Task: estimate the GGA-PBE result for a NaMo$_{3}$Se$_{3}$(0001) slab in P6$_{3}$/m (11.3-Å-thick slab).
Answer: average distance from each atom to its closest neighbor 2.660 Å, film thickness measured between the outermost atomic centers 9.139 Å and shortest interatomic distance 2.480 Å

Q: What does GGA-PBEsol give for a Ta$_{3}$Ga$_{2}$(100) slab in P4/mbm (3.4-Å-thick slab)?
A: The average distance from each atom to its closest neighbor is 2.695 Å, the film thickness measured between the outermost atomic centers is 2.534 Å and the shortest interatomic distance is 2.686 Å.

Q: What does GGA-PBE give for the (11-20) surface of MgZnO2 in R-3m (9.1 Å film)?
A: The average distance from each atom to its closest neighbor is 2.052 Å, the film thickness measured between the outermost atomic centers is 7.523 Å and the shortest interatomic distance is 2.000 Å.

Q: What does GGA-PBEsol give for a slab model of the (001) surface of NaCl (about 14 Å thick, with silver in place of the outermost sodium)?
A: The average distance from each atom to its closest neighbor is 2.722 Å, the thickness d from the bottommost to the topmost atom is 11.26 Å and the shortest interatomic distance between a substituted site and the remainder of the film is 2.642 Å.

Q: What does GGA-PBE give for the (10-10) surface of Ga3Al3As2PSb3 in P31m (6.3 Å film)?
A: The average distance from each atom to its closest neighbor is 2.498 Å, the film thickness measured between the outermost atomic centers is 4.887 Å and the shortest interatomic distance is 2.422 Å.

Task: estimate the GGA-PBEsol result for a CoPtNi(010) slab in Imm2 (7.2-Å-thick slab).
Answer: average distance from each atom to its closest neighbor 2.472 Å, film thickness measured between the outermost atomic centers 5.317 Å and shortest interatomic distance 2.454 Å

Task: estimate the GGA-PBE result for a Ta$_{2}$Ga$_{3}$(100) slab in P4/m (22.4-Å-thick slab).
Answer: average distance from each atom to its closest neighbor 2.693 Å, film thickness measured between the outermost atomic centers 21.57 Å and shortest interatomic distance 2.642 Å

Q: What does GGA-PBEsol give for the (10-10) surface of Zr2CN in R-3m (3.8 Å film)?
A: The average distance from each atom to its closest neighbor is 2.135 Å, the film thickness measured between the outermost atomic centers is 2.282 Å and the shortest interatomic distance is 2.106 Å.

Task: estimate the GGA-PBEsol result for the (10-11) surface of Fe2Ni3 in R-3m (4.3 Å film).
Answer: average distance from each atom to its closest neighbor 2.315 Å, film thickness measured between the outermost atomic centers 3.494 Å and shortest interatomic distance 2.279 Å

Task: estimate the rev-vdW-DF2 result for a sheet of MnGeCl6 in R3 (2 layers).
Answer: average distance from each atom to its closest neighbor 2.353 Å, thickness d from the bottommost to the topmost atom 8.508 Å and mean spacing of neighbouring layers 5.785 Å

Q: What does GGA-PBE give for the (100) surface of CrGeTe2 in Pnnm (10.2 Å film)?
A: The average distance from each atom to its closest neighbor is 2.782 Å, the film thickness measured between the outermost atomic centers is 9.632 Å and the shortest interatomic distance is 2.719 Å.

Task: estimate the GGA-PBEsol result for the (0001) surface of hexagonal Gd2O3 in P-3m1 (5.8 Å film).
Answer: average distance from each atom to its closest neighbor 2.300 Å, film thickness measured between the outermost atomic centers 4.168 Å and shortest interatomic distance 2.230 Å

Task: estimate the PBE+D3(BJ) result for a 2D sheet of MoSeTe in R3m (4-layer).
Answer: average distance from each atom to its closest neighbor 2.594 Å, thickness d from the bottommost to the topmost atom 23.11 Å and mean spacing of neighbouring layers 6.541 Å

Task: estimate the GGA-PBEsol result for the (11-20) surface of RuIr in P-6m2 (5.4 Å film).
Answer: average distance from each atom to its closest neighbor 2.557 Å, film thickness measured between the outermost atomic centers 3.837 Å and shortest interatomic distance 2.547 Å

Q: What does GGA-PBEsol give for a Ti$_{2}$CN(110) slab in P4/mmm (6.4-Å-thick slab)?
A: The average distance from each atom to its closest neighbor is 2.075 Å, the film thickness measured between the outermost atomic centers is 4.378 Å and the shortest interatomic distance is 2.008 Å.

Q: What does GGA-PBEsol give for a zinc-blende ZnS(110) slab in F-43m (11.4-Å-thick slab)?
A: The average distance from each atom to its closest neighbor is 2.280 Å, the film thickness measured between the outermost atomic centers is 9.773 Å and the shortest interatomic distance is 2.247 Å.